silicon (100)-(2×1) with a single fluorine on each dimer atom, etch step (*Si)2(*SiF)GeF + HF(g) → (*Si)(*SiF)GeF2 + *SiH (HF breaking the Ge-Si back bond; Ge in place of the reacting Si atom), 1.18 nm^2 surface supercell by HSE06-D3(BJ)//r2SCAN+rVV10 (remark: not checked against measurements) => initial-state adsorption energy E$_{ads}$ (negative values indicate binding) -0.46 eV, ΔE$_{rxn}$ (separated reactants → product) 0.27 eV
α-quartz SiO2(0001) with 9.7 F per nm², etch step (*O)SiF3 + COF2(g) → *OCOF + SiF4(g) (COF2 breaking the last Si-O back bond; once the site has reacted with 1 HF), 1.44 nm² cell by RPBE//r2SCAN+rVV10 (remark: not checked against measurements) => binding energy of the reactant to the surface (negative if bound) 0.11 eV, ΔE (separated reactants → separated products) -0.47 eV, relative energy of the adsorbed product state (separated reactants = 0) -0.21 eV, desorption energy of the gas-phase product -0.26 eV
dimerized Si$_{0.5}$Ge$_{0.5}$(100)-(2×1) with all dimer atoms singly capped by hydrogen, etch step (*Ge)(*GeH)(*Si)SiH + HF(g) → (*GeH)(*Si)SiHF + *GeH (HF breaking the Si-Ge back bond), scission of the 2.40 Å bond at the Si center initially coordinated by one H (1.49 Å), one Si (2.36 Å) and two Ge (2.40, 2.45 Å), 1.22 nm² cell by HSE06-D3(BJ)//r2SCAN+rVV10 (remark: not checked against measurements; one random arrangement of the alloy) => binding energy of the reactant to the surface (negative if bound) -0.20 eV, ΔE (separated reactants → product) -0.21 eV